{"compound": "tetragonal Ca2NiAl4Si2(001) surface", "space_group": "#139", "method": "r2SCAN meta-GGA", "remark": "on (001), next to Ca and Si", "dissociative adsorption barrier of gas-phase H2 (r2SCAN) [eV]": 0.79, "r2SCAN energy of H2 fragments coadsorbed on neighboring sites [eV]": 0.52, "DFT-r2SCAN transition-state energy for bond cleavage in H2 [eV]": 0.79}
{"compound": "tetragonal ScRu2Si2(001) surface", "space_group": "#139", "method": "r2SCAN meta-GGA", "remark": "on (001), next to Sc and Si", "dissociative adsorption barrier of gas-phase H2 (r2SCAN) [eV]": 0.35, "r2SCAN activation energy for dissociation of adsorbed H2 [eV]": 0.56, "DFT-r2SCAN transition-state energy for bond cleavage in H2 [eV]": 0.35}
{"compound": "hexagonal Pd6Ge2Te(0001) surface", "space_group": "#189", "method": "r2SCAN meta-GGA", "remark": "on the Pd3Te2 side of (0001), with the saddle 0.07 eV below the gas", "dissociative adsorption barrier of gas-phase H2 (r2SCAN) [eV]": 0}
{"compound": "orthorhombic Sm2Mg2NiCuBi4(001) surface", "space_group": "#25", "method": "r2SCAN meta-GGA", "remark": "on the MgBi side of (001), next to Bi and Mg", "dissociative adsorption barrier of gas-phase H2 (r2SCAN) [eV]": 1.32, "DFT-r2SCAN transition-state energy for bond cleavage in H2 [eV]": 1.32}
{"compound": "monoclinic Y6Mg6N4Se7Br2F2(20-3) surface", "space_group": "#12", "method": "r2SCAN meta-GGA", "remark": "on (20−3), next to N and Y", "dissociative adsorption barrier of gas-phase H2 (r2SCAN) [eV]": 0.05, "r2SCAN activation energy for dissociation of adsorbed H2 [eV]": 0.20, "DFT-r2SCAN transition-state energy for bond cleavage in H2 [eV]": 0.05, "r2SCAN energy of H2 fragments coadsorbed on neighboring sites [eV]": -0.97}
{"compound": "monoclinic Sr5LaV2O7N3(102) surface", "space_group": "#4", "method": "r2SCAN meta-GGA", "remark": "on (102), with the saddle 0.07 eV below the gas", "dissociative adsorption barrier of gas-phase H2 (r2SCAN) [eV]": 0}
{"compound": "rhombohedral MnRh2GaAl3(01-15) surface", "space_group": "#160", "method": "r2SCAN meta-GGA", "remark": "on the second side of (01−15), with the saddle 0.38 eV below the gas", "dissociative adsorption barrier of gas-phase H2 (r2SCAN) [eV]": 0}
{"compound": "trigonal LiCaZnSiC6(0001) surface", "space_group": "#164", "method": "r2SCAN meta-GGA", "remark": "on the Ca side of (0001), next to Ca", "dissociative adsorption barrier of gas-phase H2 (r2SCAN) [eV]": 0.21, "r2SCAN energy of H2 fragments coadsorbed on neighboring sites [eV]": -1.13, "DFT-r2SCAN transition-state energy for bond cleavage in H2 [eV]": 0.21}
{"compound": "monoclinic Co4GeP3(001) surface", "space_group": "#11", "method": "r2SCAN meta-GGA", "remark": "on (001), nearest to Co", "dissociative adsorption barrier of gas-phase H2 (r2SCAN) [eV]": 0.06}
{"compound": "half-Heusler ScPtSb", "space_group": "F-43m", "system": "(110) surface", "method": "the study of a molecule's splitting in DFT (r²SCAN, on a path from the gas that only a learned potential relaxed)", "remark": "on (110)", "dissociative adsorption barrier of gas-phase H2 (r2SCAN) [eV]": 0}
{"compound": "triclinic Y6Mg3O2N2Se6F2(1-22) surface", "space_group": "#2", "method": "r2SCAN meta-GGA", "remark": "on (1−22), next to N and Y", "dissociative adsorption barrier of gas-phase H2 (r2SCAN) [eV]": 0.19, "r2SCAN activation energy for dissociation of adsorbed H2 [eV]": 0.36, "DFT-r2SCAN transition-state energy for bond cleavage in H2 [eV]": 0.19, "r2SCAN energy of H2 fragments coadsorbed on neighboring sites [eV]": -0.27}
{"compound": "trigonal InRh12Sb10Se13(10-11) surface", "space_group": "#143", "method": "r2SCAN meta-GGA", "remark": "on the InSbSe4 side of (10−11), with the saddle 0.59 eV below the gas", "dissociative adsorption barrier of gas-phase H2 (r2SCAN) [eV]": 0}